Simulation summary

1. Mo(110) with one threefold-site O atom per two top-layer Mo atoms (2×1 periodicity), surface Mo atom (bonded to 2 O and 10 Mo, and to O of the adsorbate; 1.1 Å below the adsorbate-free surface's top heavy atom) beside intact adsorbed EtCOOH, 0.89 nm⁻² coverage: RPBE ΔSCF on r2SCAN+rVV10 geometries (remark: its lab check passed, but had no case like this) Mo 3d5/2 BE (vs. E_F, one-point calibration to experiment) 228.36 eV, Mo 3d5/2 relative binding energy (substrate line set to zero) 0.46 eV